With DFT-r2SCAN, we obtain for SrAu2F8 (#97) a gap slope with pressure of -16.5 meV/GPa, a calculated gap slope with log volume of 0.52 eV, a calculated least direct gap slope with log volume of 0.52 eV and a hydrostatic bulk modulus of 31.7 GPa.
Calculations on Ti6TaZn5 (#71) with DFT-r2SCAN yield a mean Bader charge (Ti) of 1.08 e, a mean Bader charge (Ta) of -1.07 e and a mean Bader charge (Zn) of -1.09 e.
With r²SCAN+U+rVV10, we obtain for Cs3NaMn2Cl9 (P-3m1) a mean Bader charge (Cs) of 0.87 e, a mean Bader charge (Na) of 0.88 e, a mean Bader charge (Mn) of 1.54 e and a mean Bader charge (Cl) of -0.73 e.
With r²SCAN+rVV10 shifted to the HSE06 gap, we obtain for PaAsS4 (#5) a refractive index at long wavelengths of 2.79, an electronic permittivity of 7.79, a refractive index at 589 nm of 3.13, a birefringence at long wavelengths of 0.588, a birefringence at 589 nm of 0.833 and an onset of direct absorption at 1 per μm of 2.28 eV.
With r²SCAN+U+rVV10, we obtain for K2InVI6 (R3) a magnetic moment of 0.00 μB per atom.
With DFT-r2SCAN, we obtain for Mg6In12Sn (#166) an interband ε2 (3 eV) of 6.6 and an interband ε2 (5 eV) of 1.3.
Calculations on Hf4CoSi (#97) with DFT-r2SCAN yield an electrons per atom (filled shells, Hf 5d) of 3.1, a band centre from the Fermi level (filled shells, Hf 5d) of -1.79 eV, an electrons per atom (filled shells, Co 3d) of 7.8, a band centre from the Fermi level (filled shells, Co 3d) of -2.23 eV, an electrons per atom (filled shells, Si 3p) of 3.1 and a band centre from the Fermi level (filled shells, Si 3p) of -3.25 eV.
Calculations on LaPt2GaAl (P4/nmm) with DFT-r2SCAN yield an interband ε2 (3 eV) of 6.6 and an interband ε2 (5 eV) of 7.8.